Computed values

- PdKPSe4 in I4/mcm: r2SCAN+rVV10 energy separation between the two highest valence bands 0.32 eV
- WFeO3F2 in Cmcm: r2SCAN+U shear modulus μ 48.1 GPa, elastic modulus (E) 125 GPa, Poisson's ratio (μ) 0.30, mass density 5.96 g/cm3, bulk modulus (K) 97.1 GPa, Ranganathan–Ostoja-Starzewski anisotropy index 1.7
- AlCr2V6 in C2/m: r²SCAN maximum sphere-projected spin moment 1.66 μB
- ZnLiRbBr4 in P2_1/m: r2SCAN+rVV10 heat of formation -1.50 eV per atom
- gallosilicate bromide sodalite (Ga3Na4Si3O12Br): r²SCAN elastic constant C11 85.4 GPa, elastic constant C12 48.0 GPa, elastic constant C44 30.0 GPa
- MnBaTeO6 in P312: r2SCAN+U shifted to the HSE06 gap long-wavelength limit of the optical refractive index n_∞ 1.97, electronic contribution to the dielectric constant 3.87, RI at 589 nm 2.03, long-wavelength Δn 0.102, birefringence value (Δn) at λ = 589 nm 0.123, Abbe coefficient 22
- PdTeBrCl in P-1: r2SCAN+rVV10 shifted to the HSE06 gap long-wavelength limit of the optical refractive index n_∞ 3.15, electronic contribution to the dielectric constant 9.92, RI at 589 nm 4.34, long-wavelength Δn 0.426, birefringence value (Δn) at λ = 589 nm 0.943, photon energy at which the direct absorption coefficient reaches 1 μm⁻¹ 1.75 eV
- ZnC2H6 in P2_1/c: HSE06 theoretical band gap 5.48 eV
- SnIrTcTi in F-43m: r2SCAN shifted to the HSE06 gap α at 589 nm (direct transitions only) 21 per μm, theoretical maximum power conversion efficiency of a 0.5 μm thick solar cell from direct absorption 23.3 %
- YbKO2 in P6_3/mmc: HSE06 theoretical band gap 4.73 eV
- Ni9MnV2 in P4/mmm: r²SCAN V 3d orbital occupancy per atom 3.9, centroid of the occupied V 3d PDOS (E_F = 0) -3.04 eV, Mn 3d orbital occupancy per atom 5.6, centroid of the occupied Mn 3d PDOS (E_F = 0) -2.97 eV, Ni 3d orbital occupancy per atom 8.8, centroid of the occupied Ni 3d PDOS (E_F = 0) -2.44 eV
- Pt8PdY3 in R3m: r²SCAN unscreened plasma energy of the conduction electrons 3.67 eV, minimum Drude plasma frequency over polarization directions 3.62 eV, negative of the ratio of the real to the imaginary part of the permittivity at 633 nm 0.03, solar absorptance of an opaque sample 38 %, visible transmittance T_vis at a film thickness of 10 nm 19 %, width of the photon-energy range with hyperbolic dispersion 0.00 eV
- MoCa3N3 in P6_3/m: r²SCAN free-carrier plasma frequency 1.14 eV, rms electron group velocity at E_F 1.74 ×10⁵ m/s, λ × ρ_0 72.7 ×10⁻¹⁶ Ω m², ħω_p,min 0.98 eV, max. plasma freq. 1.39 eV, product of resistivity and electron mean free path along the most favourable axis 55.8 ×10⁻¹⁶ Ω m²
- Zr5C4O in Immm: r²SCAN heat of formation -1.43 eV per atom
- PdYAs2 in P4/nmm: r²SCAN electronic DOS at the Fermi energy 0.73 per eV per atom
- Bi3Ca2 in Immm: r2SCAN+rVV10 shortest Bi–Bi distance 3.22 angstrom, Ca–Bi nearest-neighbor distance 3.31 angstrom